OH-terminated α-cristobalite SiO2(101) bearing 4.9 single Si–OH groups per square nanometer, C atom (in C12H34HfN4; bonded to 3 H and N; C-N 1.45 Å) of reacted Hf(NEtMe)4 (turned into C12H34HfN4 (with H2 from the slab, on O)), coverage 0.61 per nm²
functional: r²SCAN+rVV10
remark: other products may be lower
d(C–H): 1.10 angstrom
perpendicular height above the outermost heavy atom of the adsorbate-free substrate: 4.7 angstrom

a-InGaZnO4 (6.9 OH/nm²), C atom (in C6H15O3Si; bonded to 3 H and C; one of 3 alike) of the adsorbed product of the step O-H* + Si(OEt)4 → O-Si(OEt)3* + EtOH, coverage 0.86 per nm²
functional: r²SCAN+rVV10
remark: one small patch, and a learned potential made the glass; the surface is metastable, as it has a lower form; the product may have lower forms
d(C–H): 1.09 angstrom
d_C-C: 1.51 angstrom
perpendicular height above the outermost heavy atom of the adsorbate-free substrate: 2.7 angstrom

bare Ru(0001) surface, C atom (bonded to H, C and N, and to Ru of the surface; one of 2 alike) of intact adsorbed 1,3-dimethylimidazol-2-ylidene, coverage 0.99 per nm²
functional: r²SCAN+rVV10
d(C–H): 1.08 angstrom
d_C-C: 1.43 angstrom
d(C–N): 1.46 angstrom
length of the C-Ru bond to the substrate: 2.21 angstrom
perpendicular height above the outermost heavy atom of the adsorbate-free substrate: 2.2 angstrom

bare Ir(111), C atom (in CH3; bonded to 3 H, and to Ir of the surface; one of 2 alike) of reacted InMe3 (split into CH3In (on Ir) and 2 × CH3 (on Ir)), coverage 0.98 per nm²
functional: r²SCAN+rVV10
remark: other products may be lower
d(C–H): 1.09 angstrom
length of the C-Ir bond to the substrate: 2.11 angstrom
perpendicular height above the outermost heavy atom of the adsorbate-free substrate: 2.2 angstrom

clean (110) surface of GaAs, C atom (bonded to H, N and C; one of 2 alike) of intact adsorbed pyridine, coverage 0.74 per nm²
functional: r²SCAN+rVV10
d(C–H): 1.08 angstrom
d(C–N): 1.34 angstrom
d_C-C: 1.38 angstrom
perpendicular height above the outermost heavy atom of the adsorbate-free substrate: 1.9 angstrom

O-covered Mo(110) (0.50 ML, threefold sites, 2×1), C atom (bonded to H and 2 C; one of 3 alike) of intact adsorbed pyridine, coverage 0.89 per nm²
functional: r²SCAN+rVV10
d(C–H): 1.08 angstrom
shortest C–C bond: 1.38 angstrom
length of the longest carbon–carbon bond: 1.39 angstrom
perpendicular height above the outermost heavy atom of the adsorbate-free substrate: 2.7 angstrom

clean α-Al2O3(0001), C atom (in C4H10AlO; bonded to 3 H and C; one of 2 alike) of reacted AlMe2(OiPr) (split into C4H10AlO (on Al and O) and CH3 (on Al)), coverage 0.73 per nm²
functional: r²SCAN+rVV10
remark: other products may be lower
d(C–H): 1.09 angstrom
d_C-C: 1.52 angstrom
perpendicular height above the outermost heavy atom of the adsorbate-free substrate: 2.9 angstrom

gaseous 2,3-dimethyl-1,3-butadiene (dmbd), C atom (bonded to 2 H and C; one of 2 alike), isolated molecule
functional: r²SCAN+rVV10
d(C–H): 1.08 angstrom
d_C-C: 1.34 angstrom

clean (110) surface of RuAl, C atom (bonded to H and 2 C) of intact adsorbed aniline, coverage 1.00 per nm²
functional: r²SCAN+rVV10
d(C–H): 1.10 angstrom
shortest C–C bond: 1.38 angstrom
length of the longest carbon–carbon bond: 1.46 angstrom
perpendicular height above the outermost heavy atom of the adsorbate-free substrate: 2.1 angstrom

hydroxylated monoclinic HfO2(-111), with 2.3 terminal OH and 2.3 bridging OH per nm², C atom (in C8H13HfO; bonded to 3 H and O) of the adsorbed product of the step O-H* + Hf(MeCp)2Me(OMe) → O-Hf(MeCp)Me(OMe)* + MeCpH, coverage 0.76 per nm²
functional: r²SCAN+rVV10
remark: the product may have lower forms
d(C–H): 1.09 angstrom
d(C–O): 1.43 angstrom
perpendicular height above the outermost heavy atom of the adsorbate-free substrate: 1.3 angstrom

adsorbate-free Si(100) with buckled Si-Si dimers in a p(2×2) arrangement, C atom (bonded to 2 H, N and C) of intact adsorbed HNEtMe, coverage 0.85 per nm²
functional: r²SCAN+rVV10
d(C–H): 1.09 angstrom
d(C–N): 1.50 angstrom
d_C-C: 1.51 angstrom
perpendicular height above the outermost heavy atom of the adsorbate-free substrate: 1.4 angstrom

clean (110) surface of NiAl, C atom (bonded to 3 H and C) of intact adsorbed HNEtMe, coverage 1.08 per nm²
functional: r²SCAN+rVV10
d(C–H): 1.09 angstrom
d_C-C: 1.52 angstrom
perpendicular height above the outermost heavy atom of the adsorbate-free substrate: 4.4 angstrom

H-terminated Si0.5Ge0.5(100)-(2×1) (one H per dimer atom), C atom (in CH3; bonded to 3 H, and to Si of the surface; one of 2 alike) of reacted InMe3 (split into CH3In (on Ge) and 2 × CH3 (on Si)), coverage 0.82 per nm²
functional: r²SCAN+rVV10
remark: one random arrangement of the alloy; other products may be lower
d(C–H): 1.09 angstrom
length of the C-Si bond to the substrate: 1.90 angstrom
perpendicular height above the outermost heavy atom of the adsorbate-free substrate: 1.8 angstrom

gaseous (tert-butylimido)tris(diethylamido)niobium (Nb(NtBu)(NEt2)3), C atom (bonded to 3 H and C; the higher in binding energy of 2 such; one of 6 alike), isolated molecule
functional: r²SCAN+rVV10
d(C–H): 1.09 angstrom
d_C-C: 1.53 angstrom

gaseous pentamethoxotantalum (Ta(OMe)5), C atom (bonded to 3 H and O; one of 5 alike), isolated molecule
functional: r²SCAN+rVV10
d(C–H): 1.09 angstrom
d(C–O): 1.41 angstrom

gaseous 1-isopropylcyclopentadiene (iPrCpH), C atom (bonded to H and 2 C; C-C 1.35 to 1.50 Å), isolated molecule
functional: r²SCAN+rVV10
d(C–H): 1.08 angstrom